First-principles data

YbAuCd [Pnma, No. 62] was studied in DFT (r2SCAN), where its unscreened plasma energy of free electrons equals 3.54 eV, its least unscreened plasma energy over polarisations equals 3.25 eV, its lowest plasmon equals 8.13 eV, its plasmonic quality −ε1/ε2 at 633 nm equals 0.70, its sunlight absorbed by an opaque piece equals 33 % and its daylight through a 10 nm film equals 29 %. Within DFT (r2SCAN), Ba2CuAu6Bi [C2/m, No. 12] is found to have a unscreened plasma energy of free electrons of 3.22 eV, a least unscreened plasma energy over polarisations of 2.11 eV, a lowest plasmon of 9.04 eV, a plasmonic quality −ε1/ε2 at 633 nm of 0.41, a sunlight absorbed by an opaque piece of 41 % and a daylight through a 10 nm film of 31 %. Mg2Zr3NiIr2Al [Amm2, No. 38] was studied in DFT (r2SCAN), where its unscreened plasma energy of free electrons equals 3.38 eV, its least unscreened plasma energy over polarisations equals 2.31 eV, its lowest plasmon equals 15.17 eV, its plasmonic quality −ε1/ε2 at 633 nm equals 0.14, its sunlight absorbed by an opaque piece equals 40 % and its daylight through a 10 nm film equals 22 %. Within DFT (r2SCAN), Sc3Ru2Cu [P4/mmm, No. 123] is found to have a unscreened plasma energy of free electrons of 4.87 eV, a least unscreened plasma energy over polarisations of 4.58 eV, a lowest plasmon of 11.61 eV, a sunlight absorbed by an opaque piece of 43 %, a daylight through a 10 nm film of 28 % and a width of hyperbolic range of 0.00 eV.